{"compound": "gaseous SiPhF3⁺", "system": "doublet, cation of: trifluoro(phenyl)silane", "method": "ωB97X-D3(BJ)", "Si(center)–C(ligand) distance [Å]": 1.869, "Si(center)–F(ligand) distance [Å]": 1.567, "smallest ∠(C–Si–F) [degrees]": 107, "largest ∠C–Si–F [degrees]": 110, "minimum F-Si-F angle [degrees]": 110, "maximum F–Si–F valence angle [degrees]": 112}